Calculated properties

As3PSe6 in Pm, no. 6 by r2SCAN+D3(BJ) (remark: doubtful: the gap is so narrow that the bands may be inverted) -> conduction-band effective mass 0.14 m_0
Al3Sc5N8 in R-3m, no. 166 by PBEsol -> conduction-band effective mass 0.31 m_0
ScSbSe3 in P2_1/m, no. 11 by LDA (remark: doubtful: it relaxed to a cell whose proportions differ from the given one's by over 8%) -> conduction-band effective mass 0.58 m_0
Mg3BeSTe3 in R3m by PBEsol -> conduction-band effective mass 0.23 m_0